Simulation summary

Sn₄Ge₂SeTe₅ (P3m1) | DFT (r2SCAN) | softest optical mode frequency at q = 0 (negative if unstable) 24.52 cm⁻¹